Computed values

An In atom (neighbours O at 2.05, 2.07, 2.18, 2.19 and 2.32 Å; nearest metal Ga at 3.22 Å; 7.83 Å from the defect) at an O vacancy (charge +1; the missing O was bonded to 1 Ga and 2 Zn; nearest metals Ga at 1.8 Å, Zn at 1.9 Å, Zn at 2.2 Å, Zn at 3.2 Å and Zn at 3.5 Å) in a-InGaZnO4 (low density, 5.53 g/cc) was studied in HSE06 on r2SCAN geometries (remark: not checked against measurements; a learned potential made the glass; this method's Ga and In couplings were 30 to 70% too small in two measured radicals; the isotropic part lacks core polarization; this form is never the stable one in HSE06), where its ¹¹⁵In isotropic hyperfine coupling constant equals 156 MHz, its ¹¹⁵In A-tensor principal value (smallest by absolute value) equals 153 MHz, its intermediate-magnitude principal value of the ¹¹⁵In hyperfine tensor equals 153 MHz and its ¹¹⁵In hyperfine coupling tensor principal component (largest in magnitude) equals 162 MHz.